delta-Cr
functional: r²SCAN
formation energy: 0.35 eV per atom

Nb$_5$Si$_2$ (space group P4/mbm)
functional: r²SCAN
formation energy: -0.51 eV per atom

Ba$_2$Zn$_2$Be$_2$Mn$_2$As$_2$Te$_5$ (space group I$\bar{4}$m2)
functional: r2SCAN+rVV10
formation energy: -0.83 eV per atom

Cu$_2$SnPS$_4$F (space group P2$_1$)
functional: r2SCAN+rVV10
formation energy: -0.71 eV per atom

Co7Al (space group P-6m2)
functional: r²SCAN
formation energy: -0.04 eV per atom

Au$_4$MoO$_4$ (space group P2$_1$/c)
functional: r²SCAN
formation energy: -0.91 eV per atom

Bi$_2$CuCoO$_6$ (space group Pnma)
functional: r2SCAN+U+rVV10
formation energy: -1.16 eV per atom

CoPb (space group P4/nmm)
functional: r²SCAN
formation energy: 0.05 eV per atom

CaAlSn$_5$ (space group Cmc2$_1$)
functional: r²SCAN
formation energy: -0.09 eV per atom

MgFeAg2 (space group Pmma)
functional: r²SCAN
formation energy: -0.04 eV per atom

BaInReO$_6$ (space group P$\bar{6}$c2)
functional: r2SCANh
formation energy: -2.09 eV per atom

TaCoRu$_2$ (space group P4/mmm)
functional: r²SCAN
formation energy: -0.14 eV per atom

ZnIn$_2$S$_4$ (space group I$\bar{4}$)
functional: r²SCAN
formation energy: -0.82 eV per atom

LiNiRuO$_4$ (space group Imma)
functional: r2SCAN+U
formation energy: -1.46 eV per atom

ZnRh$_2$SnO$_6$ (space group C2/m)
functional: r2SCAN+rVV10
formation energy: -1.32 eV per atom

Y2Ru2Al (space group Immm)
functional: r²SCAN
formation energy: -0.51 eV per atom

RbZnAlF6 (space group Imma)
functional: r²SCAN
formation energy: -3.33 eV per atom

MnFe$_4$IrGa$_2$ (space group Pmm2)
functional: r²SCAN
formation energy: -0.15 eV per atom

Sb$_2$SiSe$_5$ (space group P2$_1$/c)
functional: r2SCAN+rVV10
formation energy: -0.35 eV per atom

Co$_4$Sn$_5$ (space group Pnma)
functional: r²SCAN
formation energy: 0.07 eV per atom

Mg3Co9Si16O39(CN)F9 (space group P1)
functional: r2SCAN+U+rVV10
formation energy: -2.67 eV per atom

Ba$_4$MnFeWSbO$_{12}$ (space group P4$_2$mc)
functional: r²SCAN
formation energy: -2.52 eV per atom

MnScN$_2$ (space group I4$_1$/amd)
functional: r²SCAN
formation energy: -1.34 eV per atom

Ru$_2$VO$_6$ (space group P2$_1$)
functional: r2SCAN+U
formation energy: -1.67 eV per atom